Simulation summary

When a surface O atom (bonded to Ir, and to Si of the adsorbate; 0.9 Å above the adsorbate-free surface's top heavy atom) beside reacted SiH(NMe2)3 (rearranged) on (2×2)-O_fcc/Ir(111) at θ_O = 0.25 (coverage 0.98 × 10¹⁴ cm⁻²) is calculated with r2SCAN+rVV10 (remark: other products may be lower), the length of the O–Ir bond is 2.06 angstrom and the distance from surface O to the bonded Si atom of the adsorbate is 1.57 angstrom.